First-principles data

1. rhombohedral Cs$_{2}$PbSe$_{2}$O$_{8}$ (R$\bar{3}$m, No. 166): TM ΔH$_{f}$ -1.3 eV per atom
2. half-Heusler MgPtSn: PBEsol ΔH$_{f}$ -0.7 eV per atom
3. tetragonal HfNbCu (P4/nmm, No. 129): HSE06 ΔH$_{f}$ -0.1 eV per atom
4. monoclinic Ag$_{2}$CdGeS$_{3}$Se (Cm, No. 8): optPBE-vdW ΔH$_{f}$ -0.4 eV per atom
5. fluorite-type magnesium fluoride: RPA@r²SCAN ΔH$_{f}$ -3.7 eV per atom [experimental value: MgF2 (rutile, P42/mnm): formation enthalpy = -1124 kJ/mol]
6. tetragonal LiAgAl$_{2}$Se$_{4}$ (I$\bar{4}$, No. 82): PBEsol ΔH$_{f}$ -0.8 eV per atom
7. Ge7STe6 (R-3m): PBEsol ΔH$_{f}$ -0.1 eV per atom
8. orthorhombic Ba$_{2}$C$_{3}$ (Pnnm, No. 58): MACE-MPA-0+D3(BJ) (machine-learned potential) (remark: doubtful: it relaxed to a cell whose proportions differ from the given one's by over 8%) ΔH$_{f}$ 0.0 eV per atom